{"compound": "tetragonal strontium iridium arsenide SrIr₂As₂", "space_group": "I4/mmm", "method": "BLYP", "N(E) within ~0.2 eV of E_F [states/eV per atom]": 0.491}
{"compound": "cubic Nb-Rh compound NbRh₂", "space_group": "Fd3̄m", "method": "hybrid DFT (HSE06)", "N(E) within ~0.2 eV of E_F [states/eV per atom]": 1.122}
{"compound": "CdHg5S4Te2", "space_group": "P3m1", "system": "+3% uniaxial strain along [11-20]", "method": "hybrid DFT (HSE06)", "theoretical energy gap [eV]": 0.00}
{"compound": "triclinic Cd₂Li₂BrCl₅", "space_group": "P1", "method": "DFT (r2SCAN)", "electron band mass [m₀]": 0.43}
{"compound": "rhombohedral Zn₇STe₆", "space_group": "R3̄m", "method": "r2SCAN+SOC", "remark": "doubtful: it includes the strain energy of another functional's geometry", "formation energy from the elements [eV/atom]": -0.26}
{"compound": "rhombohedral scandium selenide Sc₂Se₃", "space_group": "R3̄m", "method": "HSE06+D3", "theoretical energy gap [eV]": 2.10, "experiment": "Sc2Se3 (Fddd): band gap 2.13 eV"}
{"compound": "monoclinic Li₂HF", "space_group": "C2/m", "method": "PET-OMAD-S (machine-learned potential)", "polycrystalline transverse sound velocity [km/s]": 5.438, "θ_D from elastic constants [K]": 886.1}
{"compound": "tetragonal Ba-In-Ga compound BaIn₂Ga₂", "space_group": "I4/mmm", "system": "at 6 gigapascals", "method": "hybrid DFT (HSE06)", "theoretical energy gap [eV]": 0.00}
{"compound": "FePd2Cu", "space_group": "P4/mmm", "system": "+1.5% uniaxial strain along [001], other dimensions held", "method": "optPBE-vdW", "theoretical energy gap [eV]": 0.00}
{"compound": "rhombohedral potassium sodium gold phosphide KNa₂Au₃P₂", "space_group": "R3̄m", "method": "DFT (r2SCAN)", "theoretical E_g (direct) [eV]": 0.818}
{"compound": "orthorhombic VKBrCl₅", "space_group": "Imm2", "method": "vdW-DF3-opt1", "atomic volume [Å³/atom]": 26.7}
{"compound": "rhombohedral scandium indium gallium nitride ScIn₂Ga₂N₅", "space_group": "R3m", "method": "DFT (PBEsol)", "reciprocal of the direction-averaged inverse hole effective mass [m₀]": 0.372, "G_H [GPa]": 58.31, "modulus of elasticity (Hill average) [GPa]": 155.1, "stiffness matrix element C11 [GPa]": 248.7, "stiffness matrix element C12 [GPa]": 104.5}
{"compound": "tetragonal Li₅PS", "space_group": "P4/mmm", "system": "-0.8% [001] uniaxial strain", "method": "hybrid DFT (HSE06)", "theoretical energy gap [eV]": 2.16}
{"compound": "tetragonal Mg-Cu-Zn compound MgCuZn₂", "space_group": "I4/mmm", "method": "DFT (PBEsol)", "N(E) within ~0.2 eV of E_F [states/eV per atom]": 0.250, "Fermi-surface average of v_F [10⁵ m/s]": 10.29, "G_H [GPa]": 25.48, "modulus of elasticity (Hill average) [GPa]": 69.57, "stiffness matrix element C11 [GPa]": 103.7, "stiffness matrix element C12 [GPa]": 78.98}
{"compound": "tetragonal lanthanum indium oxide La₃InO", "space_group": "P4/mmm", "method": "DFT (PBEsol)", "theoretical energy gap [eV]": 0.00, "experiment": "La3InO (perovskite, Pm-3m): band gap 0 eV (a metal, no gap)"}
{"compound": "tetragonal Mn₂BaPAs", "space_group": "I4mm", "method": "hybrid DFT (HSE06)", "remark": "doubtful: it relaxed to a cell whose proportions differ from the given one's by over 8%", "net spin moment [μ_B/atom]": 1.98}